Formula; Case; Method; Remark; E − E_polar for the same capacitor stack [meV per formula unit]
shorted capacitor of tetragonal (P42/nmc) HfO2 (100) between O-ended RuO2(100) electrodes; 8 cation planes thick, clamped to the polar phase's lattice, pseudocubic indices, fourfold axis in the plane along the polar phase's long axis, rutile RuO2 strained to fit the film, abrupt single-domain model; spin-polarized r²SCAN+rVV10 on geometries relaxed without spin; "not checked against measurements; the film's middle turned polar; an electrode reconstructed; an energy is sensitive to spin; an electrode reconstructed in the reference capacitor"; -37